GGA-PBEsol run on (10-15)-twin boundary in WC-prototype MoP (remark: not checked against measurements; a lower structure may exist) finished: work of separation = 3.88 J/m²
RPBE run on Σ33 (225)[1-10] symmetric tilt grain boundary in rock-salt TiN (remark: not checked against measurements) finished: work of separation = 1.96 J/m²
RPBE run on Σ73 (981)[-111] symmetric tilt grain boundary in bcc W (remark: not checked against measurements) finished: work of separation = 4.65 J/m²
r²SCAN run on the Σ83 (119)[1-10] symmetric tilt grain boundary in fcc Ir (remark: not checked against measurements) finished: work of separation = 4.68 J/m²